Simulation summary

Compound & Theory & Remark & Result & experiment \\
\hline
WP$_{2}$ on 4H-SiC(000$\bar{1}$) & r²SCAN with HSE06 band edges & this method failed its lab check & barrier height Φ$_{Bn}$ 1.77 eV; barrier height Φ$_{Bp}$ 1.36 eV & - \\
Al(111) on TiO2(101) (anatase structure) & r²SCAN+rVV10 with HSE06 band edges & - & barrier height Φ$_{Bn}$ 0.06 eV & - \\
CoAl on AlP(110) & DFT-r2SCAN & - & areal energy density of the interface 1.49 J/m^2 & - \\
film of Ti$_{2}$AlC(0001) [P6$_{3}$/mmc] on LaFeO$_{3}$(110) [Pnma] & r²SCAN+rVV10 & - & shortest nearest-neighbor distance across the interface 2.05 Å & - \\
CaSnO$_{3}$(10$\bar{1}$4) [R$\bar{3}$] with a BaO$_{2}$(001) [I4/mmm] overlayer & r²SCAN+rVV10 with HSE06 band edges & - & valence band offset E$_{v}$(BaO$_{2}$) − E$_{v}$(CaSnO$_{3}$) 1.11 eV; conduction band offset E$_{c}$(BaO$_{2}$) − E$_{c}$(CaSnO$_{3}$) 0.17 eV & - \\
LaRh$_{2}$ on CdSe(0001) & DFT-r2SCAN & - & areal energy density of the interface -0.62 J/m^2 & - \\
film of Sc$_{2}$C(0001) [P$\bar{3}$m1] on Ba$_{5}$Ta$_{4}$O$_{15}$(0001) [P$\bar{3}$m1] & r²SCAN+rVV10 & - & shortest nearest-neighbor distance across the interface 2.09 Å; interface dipole barrier 2.25 eV & - \\
GeSb$_{2}$Te$_{4}$(0001) [R$\bar{3}$m] with a HfO$_{2}$(100) [Pca2$_{1}$] overlayer & r²SCAN+rVV10 with HSE06 band edges & - & valence band offset E$_{v}$(HfO$_{2}$) − E$_{v}$(GeSb$_{2}$Te$_{4}$) -3.25 eV & - \\
film of ScAlN$_{2}$(010) [Pmc2$_{1}$] [wurtzite (10-10)] on Cu$_{2}$O(110) [Pn$\bar{3}$m] & r²SCAN+rVV10 & - & interfacial work of separation 2.20 J/m^2; shortest nearest-neighbor distance across the interface 1.78 Å; interface dipole barrier -1.07 eV & - \\
ReO3 on 6H-SiC(0001) & r²SCAN with HSE06 band edges & this method failed its lab check & barrier height Φ$_{Bn}$ 0.68 eV; barrier height Φ$_{Bp}$ 2.23 eV & - \\
WSe2 on PtSeS & HSE06 with r²SCAN's spin-orbit shift & - & computed band gap E$_{g}$ of PtSeS 2.111 eV; computed band gap E$_{g}$ of WSe$_{2}$ 1.720 eV & - \\
a-Ti$_{0.7}$Hf$_{0.3}$O$_{2}$ on 4H-SiC & r²SCAN with hybrid band edges & a learned potential made the glass; this method failed a lab check: barrier for electrons & conduction-edge offset (barrier for electrons) -0.222 eV & - \\
film of PdCoO$_{2}$(01$\bar{1}$2) [R$\bar{3}$m] on Ga$_{2}$O$_{3}$(100) [C2/m] & r²SCAN+rVV10 & - & shortest nearest-neighbor distance across the interface 1.90 Å; interface dipole barrier 0.43 eV & - \\
KNiF$_{3}$(100) [Pm$\bar{3}$m] with a BN(100) [F$\bar{4}$3m] overlayer & r²SCAN+rVV10 with HSE06 band edges & - & valence band offset E$_{v}$(BN) − E$_{v}$(KNiF$_{3}$) 2.11 eV; conduction band offset E$_{c}$(BN) − E$_{c}$(KNiF$_{3}$) 1.66 eV & - \\
RhPb on ZnSe(001) & DFT-r2SCAN & - & areal energy density of the interface 0.67 J/m^2 & - \\
Ta(111) contact to monolayer PtS$_{2}$ & r²SCAN+rVV10 with HSE06 band edges & the sheet didn't stay whole; this method failed a lab check: a barrier's change between two contacts, against spectra & barrier height Φ$_{Bn}$ 2.064 eV; barrier height Φ$_{Bp}$ 0.587 eV & - \\
SiGe(110) [F$\bar{4}$3m] with a LaTaO$_{4}$(100) [P2$_{1}$/c] overlayer & r²SCAN+rVV10 with HSE06 band edges & - & valence band offset E$_{v}$(LaTaO$_{4}$) − E$_{v}$(SiGe) -3.85 eV; conduction band offset E$_{c}$(LaTaO$_{4}$) − E$_{c}$(SiGe) 0.14 eV & - \\
film of FePt(001) [P4/mmm] on Co$_{2}$MnSi(110) [Fm$\bar{3}$m] & r²SCAN+rVV10 & - & interfacial work of separation 4.40 J/m^2; shortest nearest-neighbor distance across the interface 2.37 Å; interfacial contact potential -0.22 eV & - \\
film of Nb(110) [Im$\bar{3}$m] on FeSn$_{2}$(100) [I4/mcm] & r²SCAN+rVV10 & - & interfacial work of separation 3.79 J/m^2; shortest nearest-neighbor distance across the interface 2.38 Å; interfacial contact potential 0.67 eV & - \\
AlP$_{0.75}$Sb$_{0.25}$/In$_{0.125}$Al$_{0.5625}$Ga$_{0.3125}$As$_{0.625}$P$_{0.375}$ interface on GaAs(001) & HSE06 + SOC & - & conduction band offset E$_{c}$(In$_{0.125}$Al$_{0.5625}$Ga$_{0.3125}$As$_{0.625}$P$_{0.375}$) − E$_{c}$(AlP$_{0.75}$Sb$_{0.25}$) 0.366 eV; valence band offset E$_{v}$(AlP$_{0.75}$Sb$_{0.25}$) − E$_{v}$(In$_{0.125}$Al$_{0.5625}$Ga$_{0.3125}$As$_{0.625}$P$_{0.375}$) 0.092 eV; computed band gap E$_{g}$ of AlP$_{0.75}$Sb$_{0.25}$ 1.504 eV; computed band gap E$_{g}$ of In$_{0.125}$Al$_{0.5625}$Ga$_{0.3125}$As$_{0.625}$P$_{0.375}$ 1.962 eV & - \\
P42/mnm GeO2(100) on P-3m1 Ge2Sb2Te5(0001) & r²SCAN+rVV10 & - & interfacial work of separation 0.27 J/m^2; shortest nearest-neighbor distance across the interface 3.10 Å; interface dipole barrier 1.04 eV & - \\
Pt(001) in contact with ZnO(10$\bar{1}$0) & r²SCAN+rVV10 with HSE06 band edges & - & barrier height Φ$_{Bn}$ 0.70 eV & Pt on ZnO: Schottky barrier for electrons 0.75 eV (300 K, n-type; average where reported values spread) \\
Fm-3m MgO(100) on Fm-3m TaN(100), which rearranged & r²SCAN+rVV10 & this method missed its lab check & out-of-plane optical permittivity ε$_{∞}$,⊥ of the film 3.02 & - \\
Ir(111) in contact with ZnAl$_{2}$O$_{4}$(001) & r²SCAN+rVV10 & this method failed a lab check: a work of adhesion's change between two substrates & interfacial work of separation 1.06 J/m^2; work of adhesion (limited to the metal's work of cohesion) 1.06 J/m^2; Young contact angle θ$_{Y}$ 129 ° & - \\